Crystal; Symmetry; Case; Method; Remark; Result
Co2Si2Y (100); No. 139; 11.5 Å thick film; HISS; -; D(E) averaged from about 0.2 eV below to about 0.2 eV above EF 0.335 states/eV per atom
CsHS; I4/m; (101) surface, 18.0 Å film; HSE06; -; computed Eg (direct) 4.159 eV
Al3AsIn4Sb6; No. 8; neutral As self-interstitial, pure-element reservoirs, 42-atom supercell; r2SCAN; doubtful: it includes the strain energy of another functional's geometry; ΔEf 2.08 eV
MnO4V2; No. 141; Co substitutional on vanadium, substituted fraction x = 1/8; r2SCAN+rVV10; not the ground state; "spin polarization ratio near the Fermi energy 92.32 %; net magnetic moment of the simulation cell (spin only) 36 Bohr magnetons; maximum spin magnetic moment on a single atom 4.130 Bohr magnetons"
Fe5Co3PtNi; P4mm; (110) surface, 5.8 Å film; PBEsol; -; net magnetization 2.06 Bohr magnetons per atom
Ni4Ru (110); No. 87; 11.9 Å thick film; PBEsol; -; vacuum work function 4.74 eV
L12 TiIr3; Pm-3m; Nb substituting for Ti, 1 in 8; r2SCAN; -; substitution energy 0.31 eV
GST124 (GeSb2Te4); No. 160; vanadium substitutional on Ge, substituted fraction x = 1/4; r2SCAN; -; "net magnetic moment of the simulation cell (spin only) 3 Bohr magnetons; maximum spin magnetic moment on a single atom 2.684 Bohr magnetons"
Bi2GaY6; No. 189; neutral Ga self-interstitial, pure-element reservoirs, 27-atom supercell; PET-OMat-S (machine-learned potential); -; ΔEf -0.04 eV
Ba4SbS2; P21/m; neutral Ba interstitial, 28-atom cell; r2SCAN; -; greatest distance moved by any host atom 1.602 Å
AuInTe2 (001); No. 121; 6.9 Å thick film; HSEsol; -; computed Eg (direct) 2.408 eV
Co4MoNb; No. 187; Ir substitutional on Co (site 2 of 3), substituted fraction x = 1/24; PBEsol; doubtful: the cells may be in different spin or electronic states, so their differences needn't come from the stated change; D(E) averaged from about 0.4 eV below to about 0.4 eV above EF 1.509 states/eV per atom
GaSc5Te4; No. 87; -; PBEsol; without LO-TO splitting; maximum zone-center phonon frequency (no LO-TO splitting) 235 cm^-1
molybdenum disilicide (MoSi2); No. 62; Al substitutional on Si (10-fold site), substituted fraction x = 1/16; optB86b-vdW; doubtful: it includes the strain energy of another functional's geometry; substitution energy 0.44 eV
AlBFe6Ga; No. 174; -; PBEsol+DMFT; -; "largest long-lived d-shell local moment in the paramagnetic state 1.633 Bohr magnetons; max. d-shell μ_inst 2.218 Bohr magnetons"
Hf5In; P4/mmm; -; PBEsol; -; "D(E) averaged from about 0.2 eV below to about 0.2 eV above EF 1.153 states/eV per atom; polycrystalline shear modulus in the Voigt-Reuss-Hill approximation 50.64 GPa; Young's modulus (Voigt–Reuss–Hill average) 130.9 GPa; stiffness matrix element C11 190.9 GPa; stiffness matrix element C12 41.64 GPa; stiffness matrix element C13 79.09 GPa"
Cr3Mn6MoV2; No. 107; -; r2SCAN; doubtful: the cells may be in different spin or electronic states, so their differences needn't come from the stated change; "D(E) averaged from about 0.4 eV below to about 0.4 eV above EF 1.130 states/eV per atom; formation energy referenced to the P4/mmm phases of VCr2Mn3 and VMo2Mn3 40.54 meV atom⁻¹"
Pd3Ta (001); No. 59; 4.8 Å thick film; r2SCAN; -; vacuum work function 4.92 eV
Ti3VRu8Ni4; I4/mmm; -; vdW-DF2; doubtful: it includes the strain energy of another functional's geometry; formation energy referenced to the P4/mmm phases of VRu2Ni and TiRu2Ni -1.311 meV atom⁻¹
Ga7AlTe3Se5; P3m1; -; MACE-MPA-0+D3(BJ) (machine-learned potential); -; "polycrystalline shear modulus in the Voigt-Reuss-Hill approximation 18.90 GPa; Young's modulus (Voigt–Reuss–Hill average) 47.82 GPa; stiffness matrix element C11 74.33 GPa; stiffness matrix element C12 22.51 GPa; stiffness matrix element C13 17.56 GPa; stiffness matrix element C33 48.75 GPa"
BaSn3 (0001); No. 194; 8.1 Å thick film; r2SCAN; -; γ_surf 0.50 J/m²
Al2Ru (001); No. 139; 4.2 Å thick film; PBEsol; -; γ_surf 1.84 J/m²
strontium stannate (SrSnO3); No. 74; Ag substitutional on Sn, dopant: Ag, 25%; r2SCAN; -; "net magnetic moment of the simulation cell (spin only) 0.997 Bohr magnetons; maximum spin magnetic moment on a single atom 0.375 Bohr magnetons"
Ag2GeS3 (001); No. 14; 11.7 Å thick film; PBEsol; -; VBM depth below vacuum 5.48 eV
Al5Mo; No. 182; Zr substitutional on Mo, substituted fraction x = 1/8; PBEsol; -; D(E) averaged from about 0.4 eV below to about 0.4 eV above EF 0.253 states/eV per atom
BeK4P2 (11-20); No. 166; 8.3 Å thick film; WC; -; VBM depth below vacuum 2.65 eV
Pd8GaTe2; P-1; (100) surface, 8.1 Å film; r2SCAN; doubtful: the cells may differ in a second way, such as a distortion that only some of them made, so their differences needn't come from the stated change; vacuum work function 4.75 eV
Y8Ni; P-62m; neutral Ni interstitial, 27-atom cell, Ni-rich; HSE06; doubtful: it includes the strain energy of another functional's geometry; ΔEf -0.71 eV
As2BaO8Zr; No. 147; Bi substitutional on As, substituted fraction x = 1/6; LDA; doubtful: it includes the strain energy of another functional's geometry; substitution energy 3.65 eV
La6YS8; I4/mmm; neutral S vacancy (5-fold site), 30-atom cell; HSE06; -; D(E) averaged from about 0.4 eV below to about 0.4 eV above EF 0.367 states/eV per atom
S4SnZr; No. 12; -; HISS; doubtful: differences from other cells or methods may come from unequal k-meshes, smearings or other settings; average electron effective mass 0.80 mₑ
Cd2ZnS2Te; Cm; (010) surface, 4.1 Å film; LDA; doubtful: it includes the strain energy of another functional's geometry; γ_surf 0.36 J/m²